optB88-vdW//rev-vdW-DF2 gives the step in which adsorbed RuO(CH3)F3 and adsorbed H react to give adsorbed RuOF3 and adsorbed CH4 on Ru(0001) (remark: the same calculation in rev-vdW-DF2 missed its lab check; a much lower path may exist; the saddle is mainly another motion than the bond's breaking) a barrier height from the separately adsorbed reactants of 1.09 eV. optB88-vdW//rev-vdW-DF2 predicts that the reaction cyclo[C(CH)CHCHCHCHCH]* + O* → cyclo[C(C)CHCHCHCHCH]* + OH* on Mo(110) (remark: the same calculation in rev-vdW-DF2 missed its lab check) has a barrier height from the separately adsorbed reactants of 1.38 eV.